Computed values

With HSE06 + SOC, we obtain for n-type conduction in Li₃Ga(BO₃)₂ (space group P-1) a thermopower at 300 K for a doping level of 1e+18 cm⁻³ of -434 uV/K, a thermopower at 300 K for a doping level of 1e+19 cm⁻³ of -241 uV/K and a thermopower at 300 K for a doping level of 1e+20 cm⁻³ of -84 uV/K. With r2SCAN + SOC, we obtain for holes in Sr3SbN (space group P63/mmc) a thermopower at 300 K for a doping level of 1e+18 cm⁻³ of 339 uV/K, a thermopower at 300 K for a doping level of 1e+19 cm⁻³ of 160 uV/K, a thermopower at 300 K for a doping level of 1e+20 cm⁻³ of 55 uV/K and a thermopower at 300 K for a doping level of 1e+21 cm⁻³ of 33 uV/K. With HSE06 + SOC, we obtain for holes in Sr3ZnPtO6 (space group R-3c) a thermopower at 300 K for a doping level of 1e+18 cm⁻³ of 727 uV/K, a thermopower at 300 K for a doping level of 1e+19 cm⁻³ of 528 uV/K, a thermopower at 300 K for a doping level of 1e+20 cm⁻³ of 331 uV/K and a thermopower at 300 K for a doping level of 1e+21 cm⁻³ of 141 uV/K. Calculations on mobile holes (h⁺) in Bi₂O₂Te (space group I4/mmm) with HSE06 + SOC yield a thermopower at 300 K for a doping level of 1e+18 cm⁻³ of 12 uV/K, a thermopower at 300 K for a doping level of 1e+19 cm⁻³ of 135 uV/K, a thermopower at 300 K for a doping level of 1e+20 cm⁻³ of 162 uV/K and a thermopower at 300 K for a doping level of 1e+21 cm⁻³ of 28 uV/K. Calculations on n-type conduction in K2NiF4-type Ca₂GeO₄ with r2SCAN + SOC yield a thermopower at 300 K for a doping level of 1e+18 cm⁻³ of -392 uV/K, a thermopower at 300 K for a doping level of 1e+19 cm⁻³ of -202 uV/K and a thermopower at 300 K for a doping level of 1e+20 cm⁻³ of -64 uV/K. Calculations on mobile holes (h⁺) in SrMg(SO₄)₂ (space group R-3) with r2SCAN + SOC (remark: The holes are so heavy that they may hop rather than move in bands, which the calculation assumes) yield a thermopower at 300 K for a doping level of 1e+18 cm⁻³ of 802 uV/K, a thermopower at 300 K for a doping level of 1e+19 cm⁻³ of 604 uV/K, a thermopower at 300 K for a doping level of 1e+20 cm⁻³ of 407 uV/K and a thermopower at 300 K for a doping level of 1e+21 cm⁻³ of 221 uV/K. With HSE06 + SOC, we obtain for n-type conduction in CaV₂O₆ (space group C2/m) a thermopower at 300 K for a doping level of 1e+18 cm⁻³ of -739 uV/K, a thermopower at 300 K for a doping level of 1e+19 cm⁻³ of -542 uV/K, a thermopower at 300 K for a doping level of 1e+20 cm⁻³ of -352 uV/K and a thermopower at 300 K for a doping level of 1e+21 cm⁻³ of -190 uV/K. Calculations on n-type conduction in Y₂SiO₄(CO₃) (space group P-1) with r2SCAN + SOC yield a thermopower at 300 K for a doping level of 1e+18 cm⁻³ of -747 uV/K, a thermopower at 300 K for a doping level of 1e+19 cm⁻³ of -549 uV/K, a thermopower at 300 K for a doping level of 1e+20 cm⁻³ of -351 uV/K and a thermopower at 300 K for a doping level of 1e+21 cm⁻³ of -153 uV/K. With HSE06 + SOC, we obtain for n-type conduction in spinel CdIn₂O₄ (space group Fd-3m) a thermopower at 300 K for a doping level of 1e+18 cm⁻³ of -303 uV/K, a thermopower at 300 K for a doping level of 1e+19 cm⁻³ of -128 uV/K and a thermopower at 300 K for a doping level of 1e+20 cm⁻³ of -34 uV/K. With HSE06 + SOC, we obtain for mobile holes (h⁺) in Ca₃AlAs₃ (space group Pnma) a thermopower at 300 K for a doping level of 1e+18 cm⁻³ of 411 uV/K, a thermopower at 300 K for a doping level of 1e+19 cm⁻³ of 228 uV/K, a thermopower at 300 K for a doping level of 1e+20 cm⁻³ of 106 uV/K and a thermopower at 300 K for a doping level of 1e+21 cm⁻³ of 24 uV/K. Calculations on holes in YNbPt2Sn2 (space group Pmn21) with HSE06 + SOC yield a thermopower at 300 K for a doping level of 1e+18 cm⁻³ of 550 uV/K, a thermopower at 300 K for a doping level of 1e+19 cm⁻³ of 352 uV/K, a thermopower at 300 K for a doping level of 1e+20 cm⁻³ of 161 uV/K and a thermopower at 300 K for a doping level of 1e+21 cm⁻³ of 35 uV/K. Calculations on mobile holes (h⁺) in TeOF₂ (space group P2₁) with HSE06 + SOC yield a thermopower at 300 K for a doping level of 1e+18 cm⁻³ of 631 uV/K, a thermopower at 300 K for a doping level of 1e+19 cm⁻³ of 433 uV/K, a thermopower at 300 K for a doping level of 1e+20 cm⁻³ of 239 uV/K and a thermopower at 300 K for a doping level of 1e+21 cm⁻³ of 79 uV/K.